Task: estimate the SCAN result for Y2Pt6Al [C2/m].
Answer: near-Fermi-level density of states (DOS, window half-width ≈ 0.2 eV) 0.431 states/eV per atom

Task: estimate the r2SCAN result for IrPdSi [P4/nmm].
Answer: near-Fermi-level density of states (DOS, window half-width ≈ 0.2 eV) 0.662 states/eV per atom

Q: What does BEEF-vdW give for Sc2MnCuSi4 [Amm2]?
A: The near-Fermi-level density of states (DOS, window half-width ≈ 0.2 eV) is 0.527 states/eV per atom.

Q: What does r2SCAN-L give for GaIn2N4Sb [Amm2] (at the lattice parameters of In2GaAlN4)?
A: The near-Fermi-level density of states (DOS, window half-width ≈ 0.2 eV) is 0.260 states/eV per atom.

Q: What does r2SCAN give for MoPt5Cu4 [P4/mmm] (+1% biaxial strain in the (001) plane)?
A: The near-Fermi-level density of states (DOS, window half-width ≈ 0.2 eV) is 0.708 states/eV per atom, the E_strain is 1.780 meV per atom and the average of the two in-plane principal stresses (tension taken as positive) is 1.937 GPa.

Q: What does r2SCAN+rVV10 give for Ag2Al2Cu [I4mm]?
A: The near-Fermi-level density of states (DOS, window half-width ≈ 0.2 eV) is 0.285 states/eV per atom.

Task: estimate the rSCAN result for CGa2V6 [P4/mmm].
Answer: near-Fermi-level density of states (DOS, window half-width ≈ 0.2 eV) 0.668 states/eV per atom

Task: estimate the sX-LDA result for Al5IrTi4 [P4/mmm].
Answer: near-Fermi-level density of states (DOS, window half-width ≈ 0.2 eV) 0.525 states/eV per atom

Q: What does HSE06+D3(BJ) give for NiS2 [P63mc] (-1.2% uniaxial strain parallel to [11-20])?
A: The near-Fermi-level density of states (DOS, window half-width ≈ 0.2 eV) is 0.201 states/eV per atom.

Task: estimate the HSE06 result for Co4MoRhRuTa [Amm2] ([100] axis strained by +3%, remaining dimensions unchanged).
Answer: near-Fermi-level density of states (DOS, window half-width ≈ 0.2 eV) 0.468 states/eV per atom, E_strain 18.17 meV per atom and uniaxial normal stress (compression negative) 15.30 GPa

Q: What does r2SCAN-L give for Lu3CP [Cmcm]?
A: The near-Fermi-level density of states (DOS, window half-width ≈ 0.2 eV) is 0.694 states/eV per atom.

Q: What does WC give for BiIn [P4/nmm] (remark: doubtful)?
A: The near-Fermi-level density of states (DOS, window half-width ≈ 0.2 eV) is 0.266 states/eV per atom and the mean Fermi speed is 6.010 10⁵ m/s.

Task: estimate the TM result for In2Nb3Zn [P4/mmm] (under 9 GPa) (remark: doubtful).
Answer: near-Fermi-level density of states (DOS, window half-width ≈ 0.2 eV) 0.402 states/eV per atom

Q: What does r2SCAN give for Fr2CuCl5 [P4/mmm] (remark: doubtful: the average over energy may be far from the value at the Fermi level itself, and can even change the other way)?
A: The near-Fermi-level density of states (DOS, window half-width ≈ 0.2 eV) is 0.364 states/eV per atom.

Q: What does r2SCAN give for Al3NbRu2 [P4/mmm]?
A: The near-Fermi-level density of states (DOS, window half-width ≈ 0.2 eV) is 0.665 states/eV per atom, the Hill-averaged shear modulus G_H is 107.5 GPa, the Hill-averaged Young's modulus is 271.1 GPa, the C11 is 337.0 GPa, the C12 is 102.2 GPa and the C13 is 139.1 GPa.

Q: What does r2SCAN+rVV10 give for Al5Rh2Ti [Cm]?
A: The near-Fermi-level density of states (DOS, window half-width ≈ 0.2 eV) is 0.482 states/eV per atom.

Task: estimate the HSE06 result for Ga4S4SeTe [C2/m] (at 6 GPa).
Answer: near-Fermi-level density of states (DOS, window half-width ≈ 0.2 eV) 0.308 states/eV per atom

Q: What does vdW-DF-cx give for Pt2ScZn [P4/mmm]?
A: The near-Fermi-level density of states (DOS, window half-width ≈ 0.2 eV) is 0.278 states/eV per atom.

Q: What does N12 give for Co2Ru3Si5 [R-3m]?
A: The near-Fermi-level density of states (DOS, window half-width ≈ 0.2 eV) is 0.528 states/eV per atom, the spin polarisation near the Fermi level is 40.69 % and the largest on-site spin moment is 0.603 μB.

Task: estimate the TPSS result for α-NbPd3 (under 4 GPa).
Answer: near-Fermi-level density of states (DOS, window half-width ≈ 0.2 eV) 0.463 states/eV per atom and mean Fermi speed 4.612 10⁵ m/s

Q: What does rev-vdW-DF2 give for SbGaSe2Te [R3m] (remark: doubtful: the average over energy may be far from the value at the Fermi level itself, and can even change the other way)?
A: The near-Fermi-level density of states (DOS, window half-width ≈ 0.2 eV) is 0.327 states/eV per atom.

Q: What does BLYP give for Mo3Pt3Co2 [Pmm2]?
A: The near-Fermi-level density of states (DOS, window half-width ≈ 0.2 eV) is 0.997 states/eV per atom, the spin polarisation near the Fermi level is -20.09 % and the largest on-site spin moment is 1.353 μB.

Q: What does PBEsol give for RuO2 [P42/mnm] (-0.5% biaxial strain in the (110) plane)?
A: The near-Fermi-level density of states (DOS, window half-width ≈ 0.2 eV) is 0.588 states/eV per atom, the E_strain is 1.252 meV per atom and the average of the two in-plane principal stresses (tension taken as positive) is -3.617 GPa.

Q: What does revTPSS give for cubic perovskite BaNbO3 [Pm-3m]?
A: The near-Fermi-level density of states (DOS, window half-width ≈ 0.2 eV) is 0.250 states/eV per atom.